hexagonal NiSbSc [P63/mmc], 121Sb nuclear gamma resonance (NGR) spectrum by r2SCAN → isomeric shift of Sb referred to InSb 2.20 mm/s, electric quadrupole interaction parameter eQV_zz for antimony -2.21 mm/s, antimony electric field gradient (Vzz) 5.04 ×10²¹ V/m², antimony electric field gradient (EFG) asymmetry parameter 0.00
trigonal CeF6KNa [P-3] by r2SCAN → E_hull 0.0 meV atom⁻¹, E_coh per atom 4.87 eV per atom, calculated density 4.08 g/cm³
tetragonal AuCa2FeN [P4/mmm] by r2SCAN → ⟨q_Bader⟩(Ca) 1.39 e, ⟨q_Bader⟩(Fe) 0.34 e, ⟨q_Bader⟩(Au) -1.43 e, ⟨q_Bader⟩(N) -1.69 e
tetragonal F6Fe2Na [P42nm] by HSE06 → computed minimum direct band gap 3.81 eV
monoclinic CoF4Li [P21/c] by r²SCAN+U → average spin moment per Co atom including induced moments 4 μB
monoclinic Gd2O7Si2 [P21/c] by r2SCAN → band gap pressure coefficient 29.2 meV/GPa, computed volume deformation potential of the band gap aV -3.20 eV, computed V(∂Eg^dir/∂V) -3.20 eV, volume scaling exponent of the magnetic moment 0.01, K 109 GPa
triclinic F6FeNa2Sn [P1] by r²SCAN+U → average spin moment per Fe atom including induced moments 4 μB
tetragonal O8ScV2Y [I-4m2] by r2SCAN → band gap pressure coefficient 7.3 meV/GPa, computed volume deformation potential of the band gap aV -1.08 eV, computed V(∂Eg^dir/∂V) -1.08 eV, K 147 GPa
α-B3NdO6 by r2SCAN (remark: 4f levels left out) → computed V(∂Eg^dir/∂V) -5.88 eV, K 127 GPa
hexagonal CuSe2Ti6 [P-62m] by r2SCAN → bulk modulus 140 GPa
monoclinic Er2S6Tl3Tm [C2/m] by r²SCAN+rVV10 → closest Tm–S contact distance 2.70 Å, closest Er–S contact distance 2.71 Å, closest Tl–S contact distance 3.20 Å
Ra3NpO6 [C2/m] by r2SCAN → electron effective mass 39.00 m0
tetragonal MgSc2Sn2 [P4/mbm] by r2SCAN → ε2 at 3 eV excluding the intraband (Drude) term 14, ε2 at 5 eV excluding the intraband (Drude) term 9.3
RbVOCl4 [C2] by r2SCAN → r2SCAN Eg w/o SOC 1.47 eV
orthorhombic LaSbSe [Imm2] by r²SCAN+rVV10 → reflectance dip wavelength 470 nm, R_min at the reflectivity dip 27 %
half-Heusler CoNbSn by r²SCAN shifted to the HSE06 gap → α_dir(589 nm) 24 per μm, photovoltaic efficiency limit of a 0.5 μm film from direct optical transitions 23.6 %
orthorhombic CH4O2N2 [P212121] by r²SCAN+rVV10 → number of electrons in occupied 2p states per C atom 1.5, barycentre of the filled part of the C 2p band referenced to the valence band edge Ev -5.42 eV, number of electrons in occupied 1s states per H atom 0.5, barycentre of the filled part of the H 1s band referenced to the valence band edge Ev -7.27 eV, number of electrons in occupied 2p states per O atom 4.8, barycentre of the filled part of the O 2p band referenced to the valence band edge Ev -2.50 eV
DyPaMoO6 [P42nm] by r2SCAN → heat of formation -3.20 eV per atom
orthorhombic BaCoO5Sm2 [Immm] by r²SCAN+U → magnitude of the Co quadrupole coupling constant 125 MHz, maximum cobalt nuclear quadrupole resonance (NQR) frequency 26.6 MHz
triclinic BaCl8H2Zr [P-1] by r²SCAN+rVV10 shifted to the HSE06 gap → refractive index in the long-wavelength limit 1.77, high-frequency dielectric constant 3.13, RI at 589 nm 1.81, optical anisotropy Δn in the long-wavelength limit 0.118, birefringence at 589 nm 0.125, Abbe value 28
Tl2VBr2Cl4 [Immm] by r²SCAN+U+rVV10 → volume 26.5 Å³ per atom
tetragonal MgSc2Y6 [P42/mnm] by r2SCAN → number of electrons in occupied 4d states per Y atom 2.2, normalized first moment of the occupied Y 4d projected density of states about EF -0.94 eV, number of electrons in occupied 3d states per Sc atom 1.7, normalized first moment of the occupied Sc 3d projected density of states about EF -0.78 eV
rhombohedral Ba3Mg2Sr2 [R-3m] by r2SCAN → plasma frequency 1.42 eV, Fermi-surface rms average of vF 1.87 ×10⁵ m/s, product of electrical resistivity ρ and carrier mean free path λ 49.8 ×10⁻¹⁶ Ω m², minimum plasma energy ħω_p 1.37 eV, ħω_p (max) 1.53 eV, product of bulk resistivity and mean free path (ρ0λ) along the optimal axis 44.6 ×10⁻¹⁶ Ω m²
trigonal KRbSb2Sn2 [P3m1] by r²SCAN+rVV10 → heat of formation -0.43 eV per atom
triclinic Mg3N6Ti2V [P-1] by r2SCAN → elastic stiffness constant C11 418 GPa, elastic stiffness constant C12 49.3 GPa, elastic stiffness constant C13 91.1 GPa, elastic stiffness constant C22 405 GPa, elastic stiffness constant C23 118 GPa, elastic stiffness constant C33 352 GPa
monoclinic MnO6Sm2Ti [P21/c] by r²SCAN+U → total moment (4f moments not included) 0.00 μB per formula unit
cubic BiLi2Na [Fm-3m] by r2SCAN → closest Li–Bi contact distance 3.01 Å, closest Na–Li contact distance 3.01 Å
rhombohedral Ba2Ga6NiRu [R-3m] by r2SCAN → σ_abs/V for a small spherical nanoparticle in water at λ = 400–700 nm 13 μm²/μm³, σ_abs/V for a small spherical nanoparticle in water at λ = 700–1350 nm 5.2 μm²/μm³
monoclinic Ca2NbO6V [P21/c] by r²SCAN+U → max. atomic-sphere spin moment ms 1.47 μB, energy difference E_non-AM − EAM between the most stable non-altermagnetic and altermagnetic orders -8.6 meV per magnetic atom
quadruple perovskite Cu3EuMn4O12 by r²SCAN+U → ε2 at 0.5 eV excluding the intraband (Drude) term 4.3, ε2 at 0.75 eV excluding the intraband (Drude) term 1.7, ε2 at 1 eV excluding the intraband (Drude) term 1.1, ε2 at 1.25 eV excluding the intraband (Drude) term 1.3, ε2 at 1.5 eV excluding the intraband (Drude) term 2.5, ε2 at 2 eV excluding the intraband (Drude) term 3.7
orthorhombic Nb2SbTi [Ama2] by r2SCAN (remark: metallic, and in good metals electrons carry most of the heat) → bulk-to-shear modulus ratio 3.25, longitudinal acoustic velocity 5.29 km s⁻¹, transverse sound velocity 2.47 km s⁻¹, average speed of sound 2.78 km s⁻¹, θD 315 K, minimum lattice thermal conductivity 0.82 W/mK
tetragonal Br7Cs2InSn2 [I4/mmm] by r²SCAN+rVV10 → number of electrons in occupied 5p states per Cs atom 6.0, barycentre of the filled part of the Cs 5p band referenced to the valence band edge Ev -9.07 eV, number of electrons in occupied 5s states per In atom 2.0, barycentre of the filled part of the In 5s band referenced to the valence band edge Ev -4.60 eV, number of electrons in occupied 5p states per In atom 0.5, number of electrons in occupied 5s states per Sn atom 1.9